Computed values

ZnO (P63mc) with Nb on 2.08% of the Zn sites (8.8×10²⁰ cm⁻³), periodic array of neutral dopants, at the undoped r2SCAN lattice, site symmetry m, no spin-orbit coupling by DFT (r2SCAN) (remark: not checked against measurements; another form is close in energy, and other methods may prefer it) → Fermi energy above the conduction band edge for jellium doping of the pure host to the same electron density 1.481 eV
a-In–Ga–Zn–O with cation ratio In:Ga:Zn = 3:1:2, Zn atom (bonded to 4 O; 3.58 Å from the defect) at interstitial H (charge +1; as a hydroxyl; nearest metals In at 2.4 Å, In at 2.6 Å, In at 2.8 Å, In at 2.9 Å and In at 3.4 Å) by HSE06 on r2SCAN geometries (remark: such values missed their lab check; a learned potential made the glass) → ⁶⁷Zn NMR quadrupolar coupling parameter C_Q 35.0 MHz
free-standing (001) slab of monoclinic (P21/c) Hf₀.₅Zr₀.₅O₂ with 6 cation layers, alternating Hf and Zr planes, 2×1 supercell, clean surfaces by r2SCAN+rVV10 (remark: not checked against measurements) → surface stress component parallel to the 10.22 Å lattice vector (positive = tensile) 1.50 N/m, transverse surface stress (90° to the 10.22 Å cell axis, tensile > 0) 4.03 N/m, absolute value of the shear surface stress τ_xy with x parallel to the 10.22 Å lattice vector 2.62 N/m
perovskite compound BaSnO₃, (001) film at +1% biaxial strain, space group Fmmm, pseudocubic axes a ≤ b, single domain at 0 K and fixed strain by DFT-LDA (remark: not checked against measurements; its symmetry isn't settled) → mean static relative permittivity 21.0, static dielectric constant ε_s normal to the film plane 19.3, zero-frequency relative permittivity along a 21.5, static dielectric tensor component ε_bb 22.2, static relative permittivity along the c axis 19.3
monoclinic HfO₂(-111) ALD starting surface with 2.3 terminal hydroxyls and 2.3 bridging hydroxyls (OH) per nm², reaction O-H* + O-ZnEt* → (O)2Zn* + C2H6 (later ligand exchange; following O-H* + ZnEt2 → O-ZnEt* + C2H6; the grafted Zn is bonded to one O and one OH of the surface), 1.31 nm² surface cell by r2SCAN+rVV10 (remark: this method missed its lab check on barriers) → reaction barrier 1.72 eV, energy barrier of the reverse surface reaction, from adsorbed products 0.92 eV
a-Si₃N₄ with an areal density of 4.3 per nm² for NH₂ and 4.3 per nm² for NH, tetrakis(dimethylamido)zirconium adsorbed, 1.16 nm² supercell by r2SCAN+rVV10 (remark: one patch of a glass that a learned potential made; the slab has a lower form) → dipole moment change per cell upon adsorption (positive end outward = positive) -0.50 e Å, zero-point energy correction to the adsorption energy 0.07 eV, molar entropy of adsorption (harmonic) at 250 °C and 1 bar -248 J/(mol K)
anatase (TiO₂), Cu incorporated on the Ti sublattice (Cu_Ti), charge +2, spin 5/2, about Cs symmetry, nucleus: O with 3 Ti at 1.91 to 2.03 Å, 3.88 Å from the atom with the most spin, mean of 2 alike by PBEsol on HSE06 geometries (remark: a lower, rearranged state exists) → ¹⁷O isotropic hyperfine coupling constant -1.71 MHz, anisotropic part b of the ¹⁷O hyperfine interaction (A∥ = a_iso + 2b) -2.26 MHz, oxygen-17 quadrupole coupling constant (QCC) 1.15 MHz, N↑ − N↓ in the atom's Voronoi cell 0.081 electrons
Al₇BN₈ (Cm), interstitial Na atom (Naᵢ), ordered phase of the alloy by hybrid DFT (HSE06) (remark: a lower state may be missing; the carriers may be the host's own; the host's gap may be too narrow; this method missed its lab check) → (+/0) CTL above the VBM 4.20 eV, donor ionization energy (+/0) 0.86 eV
Mn-doped Σ9 (221)[1-10] symmetric tilt grain boundary of fcc Rh, 1 solute atom per 0.87 nm² by RPBE (remark: the same calculation in r2SCAN missed its lab check) → segregation energy at the most stable site, relative to a substitutional site in bulk Rh (negative = favorable segregation) -0.08 eV
SF₄ adsorption on Si(100)-2×1 with a single H on each atom of every dimer, 0.85 intact molecules per nm² by r2SCAN+rVV10 (remark: at best metastable, as a reacted form is lower in r2SCAN+rVV10) → net Bader charge of the adsorbate -0.07 e, adsorption-induced vacuum level shift 0.15 eV
Si-N cleavage reaction in silicon nitride wet etching by aqueous HF₂⁻ (model cluster SiH(OH)₂-NHSiH₃), microsolvated by 3 extra waters, 1 mol/L etchant, associative route by LC-ωPBE-D3(BJ)/SMD//B3LYP-D4 (remark: this method missed its lab check; the change with temperature is unreliable; ωB97M-V's Si-N barriers are far below those from measured etch rates) → log10 of the Eyring rate constant per bond (s⁻¹) at 80 °C and 1 M etchant 2.5
amorphous SiO₂ surface bearing 4.1 OH groups per nm², reaction O-H* + Si(nPr)(OMe)3 → O-Si(OMe)3* + C3H8 (first ligand exchange), 1.45 nm² surface cell by ωB97M-V//r2SCAN+rVV10 (remark: not checked against measurements; one patch of a glass that a learned potential made) → adsorption energy before reaction (negative if bound) -1.45 eV, ΔE_rxn from the separated reactants to the separated products -2.10 eV, energy change from the separated reactants to the separated products, at the energetically preferred site found -2.17 eV, pre-desorption reaction energy, from separated reactants to adsorbed products -2.50 eV, ΔE_des of the gaseous product 0.40 eV
a-Al₂O₃ with an OH site density of 7.2 sites/nm², reaction O-H* + HfCl4 → O-HfCl3* + HCl at a full inhibitor layer of aniline (bound by aniline + OH* → C6H6N* + H2O; 4.5 per nm²), less one molecule per cell,, cell footprint 1.11 nm², gas pressure set to 10 Pa by transition-state theory on ωB97M-V//r2SCAN+rVV10 (remark: not checked against measurements; a higher saddle may lie on the way; from a constrained structure, not a true saddle; one patch of a glass that a learned potential made; the slab has a lower form; with estimated vibrations) → log₁₀ of the net reaction rate per surface site (s⁻¹) at 150 °C, side reactions ignored 0.4, log₁₀ of the net reaction rate per surface site (s⁻¹) at 250 °C, side reactions ignored 2.8, log₁₀ of the net reaction rate per surface site (s⁻¹) at 350 °C, side reactions ignored 3.9
Mo(110), with half a layer of O in threefold hollows (2×1), surface Mo atom (bonded to O and 10 Mo, and to O and C of the adsorbate; 1.1 Å below the adsorbate-free surface's top heavy atom) beside reacted tricarbonyl(2,3-dimethylbutadiene)ruthenium (split into C8H10O2Ru (on Mo and O) and CO (on Mo)), coverage 0.89 per nm² by RPBE ΔSCF on r2SCAN+rVV10 geometries (remark: its lab check passed, but had no case like this; other products may be lower) → Mo 3d5/2 core-level binding energy relative to E_F (calibrated against one experimental peak) 228.19 eV, Mo 3d5/2 binding energy shift relative to the substrate peak 0.29 eV
gaseous pentakis(dimethylamido)tantalum (Ta(NMe2)5), C atom (bonded to 3 H and N; one of 10 alike), free gas-phase molecule by r2SCAN+rVV10 → smallest bonded C–H distance 1.09 Å, longest C–H bond length 1.10 Å, C–N bond length 1.44 Å
the gas-phase abstraction NbCl5 + CH3 → NbCl4 + CH3Cl by ωB97M-V//ωB97X-D3(BJ) (remark: this method missed its lab check on activation energies) → doublet TS enthalpy relative to isolated reactants (T = 298 K) 21.2 kJ mol⁻¹
zinc-blende GaAs (F-43m), interstitial Ir atom (Irᵢ), M_tot = 1 μ_B at q = 0, M_tot = 0 μ_B at q = -1 by hybrid DFT (HSE06) → mass-weighted atomic displacement between the relaxed 0 and -1 charge states 5.19 amu^½ Å, maximum ionic displacement between the 0 and -1 charge states 0.29 Å
heavily cerium-doped β-Ga₂O₃ (C2/m) with dopants occupying 4.17% of the gallium sites (1.6×10²¹ atoms/cm³), ordered neutral dopants, site CN = 6 (O neighbors), undoped-host lattice (r2SCAN), site sym. m, w/o SOC by DFT (r2SCAN) (remark: not checked against measurements; dopant states pin the Fermi level, so the carrier count is an estimate) → M_rms·V_cell for dopant scattering of electrons (q = 0.67 Å⁻¹, states 1.21 eV from E_c) 39 eV Å³
gas-phase DI channel e⁻ + SCl₂ → 2e⁻ + SCl⁺ + Cl by CCSD(T)//ωB97X-D3(BJ) (remark: not checked against measurements) → thermochemical threshold at 0 K 12.11 eV
bare Ru(0001) surface, band of the up-and-down vibration of H bonded to three Ru (one mode per cell) at the reacting site before the step F* + H* → HF (earlier: HF dissociates at a bond to H), cell area 1.0 nm² by rev-vdW-DF2 (remark: not checked against measurements) → infrared intensity per cell for polarization perpendicular to the surface 0.4 km/mol
vacant O site near the boundary between non-crystalline HfO₂ and non-crystalline InGaZnO₄, site in the amorphous HfO₂ film, 0.8 Å off interface 1, bonds to 1 gallium, 2 hafnium and 1 zinc by TASK (remark: one site in one model; one charge is only metastable; a nearby site is lower; a lower state of another sort isn't counted; includes a wider rearrangement of the stack; not converged with the cell's size; a lower structure may be missing; the same calculation in HSE06 missed its lab check) → thermodynamic transition level ε(+2/+1) relative to the valence band maximum of amorphous InGaZnO₄ 4.03 eV, thermodynamic transition level ε(+2/0) relative to the valence band maximum of amorphous InGaZnO₄ 3.11 eV
layered hexagonal (held flat) GaN with Ti on 18.8% of the cation sites and compensating vacancies on 6.25% of the cation sites, stress-free, one quasi-random Ga36Ti9N48 cell by HSE06 on r2SCAN+rVV10 geometries (remark: not checked against measurements) → valence band edge relative to the wurtzite VBM, with levels aligned at the anions 0.01 eV, CBM relative to wurtzite CBM (aligned at the anions) -0.21 eV
isolated system of one neutral aluminum atom and one neutral phosphorus atom, lowest electronic state found, head-on collision, vs. center-of-mass energy by scalar-relativistic MP2 (remark: not checked against measurements) → turning-point distance for a collision energy of 1000 eV 0.3912 Å, turning-point distance for a collision energy of 3000 eV 0.2381 Å
ordered Ge₀.₂₅Si₀.₇₅ (P-4m2), Zr incorporated on the Ge sublattice (Zr_Ge), ordered phase of the alloy by DD-RSH-CAM → Zr–Si nearest-neighbour bond length for charge 0 2.53 Å, off-center distance of the Zr dopant, charge state 0 0.93 Å
underdense amorphous InGaZnO₄ of density 5.24 g/cm³, In atom (neighbours O at 2.01, 2.08, 2.09 and 2.11 Å; nearest metal Zn at 3.02 Å; 3.68 Å from the defect) at interstitial H (charge 0; as H on metal; nearest metals Zn at 1.8 Å, Ga at 3.1 Å, Zn at 3.2 Å, In at 3.2 Å and In at 3.3 Å) by DFT (r2SCAN) (remark: a learned potential made the glass; this method's Ga and In couplings were 30 to 70% too small in two measured radicals; the isotropic part lacks core polarization; this form is never the stable one in HSE06) → A_iso(¹¹⁵In) -9.7 MHz, ¹¹⁵In hyperfine coupling tensor principal component (smallest in magnitude) -8.7 MHz, intermediate-magnitude principal value of the ¹¹⁵In hyperfine tensor -9.8 MHz, largest-magnitude principal value of the ¹¹⁵In hyperfine tensor -10.5 MHz
a-In–Ga–Zn–O with cation ratio In:Ga:Zn = 10:1:1, In atom (bonded to 5 O; 2.60 Å from the defect) at interstitial H (charge -1; as a hydroxyl; nearest metals Zn at 2.3 Å, Ga at 2.4 Å, In at 2.6 Å, In at 2.6 Å and In at 2.9 Å) by HSE06 on r2SCAN geometries (remark: such values missed their lab check, which had only other elements; a learned potential made the glass; it may ionize in a larger cell; metals trap two of the electrons, and in HSE06 such forms are almost never as stable as charge +1; includes a lasting rearrangement of the glass) → ¹¹⁵In NQCC (C_Q) -178 MHz
the gas-phase reaction cymene → cyclo[C(CH3)CHCHC(CHCH3)CHCH] + CH3, cymene: p-cymene by a collision-limit estimate on ωB97M(2)//PBE0-D3(BJ) with Lindemann falloff (remark: not checked against measurements) → log₁₀ k_ub (s⁻¹), upper bound at T = 300 °C and p(N₂) = 100 Pa -10.8
acac* + O* → CH₃C(O)CHC(CH₂)O* + OH* on the Co(0001) surface, acac: acetylacetonate by optB88-vdW//rev-vdW-DF2 (remark: not checked against measurements) → energy of reaction with all species adsorbed separately 0.29 eV
a-In–Ga–Zn–O with cation ratio In:Ga:Zn = 1:2:1, O atom (bonded to 1 In and 2 Ga; 2.74 Å from the defect) at interstitial H (charge -1; as a hydroxyl; nearest metals Ga at 2.4 Å, Zn at 2.5 Å, Zn at 2.5 Å, In at 2.6 Å and Ga at 2.8 Å) by DFT (r2SCAN) (remark: not checked against measurements; a learned potential made the glass; metals trap two of the electrons, and in HSE06 such forms are almost never as stable as charge +1; without the cell's charged background, about 0.2 eV higher per unit of positive charge; with the core hole its sign may differ) → initial-state contribution to the O 1s binding energy shift from the average over O atoms in the defect-free film -0.01 eV, ΔE_B(O 1s, initial state) with respect to the same site in the defect-free cell 0.13 eV
AuAl (P2₁/m), single-crystalline, (011) top surface, in-plane current with I ⟂ [100], specularity parameter p = 0 at all surfaces by r2SCAN + a Boltzmann size-effect model (remark: not checked against measurements; its bulk resistivity comes from a calculation that missed its lab check) → electrical resistivity as a 5 nm thin film at 295 K 21.3 μΩ-cm, electrical resistivity as a 10 nm thin film at 295 K 15.7 μΩ-cm, electrical resistivity as a 20 nm thin film at 295 K 12.6 μΩ-cm
the aqueous cleavage of the Al-Sb bond of Al(OH)2(H2O)-SbH2 (a cluster model of AlSb) by HF, 3 further explicit waters, etchant at 1 mol/L, a path on which the metal first binds the new group by PBE0-D3(BJ)/SMD//B3LYP-D4 (remark: this method missed its lab check; includes the metal's uptake of water; the metal may hold too few waters) → Gibbs free energy change from the separated reactants to the product complex at 25 °C -107.0 kJ mol⁻¹
gas-phase SH⁺ formation via e⁻ + La(SH)₃ → La(SH)₂ + SH⁺ + 2e⁻ by B2GP-PLYP-D3(BJ)//ωB97X-D3(BJ) (remark: not checked against measurements) → thermochemical threshold at 0 K 14.29 eV